Simulation summary

We ran r²SCAN on WAu9Sn2 in P1 (close pair) and found that its closest separation of the W atom pair is 2.444 angstrom.
We ran r²SCAN on Hf3Zr13W2P18 in P1 (middle pair) and found that its closest separation of the W atom pair is 4.127 angstrom.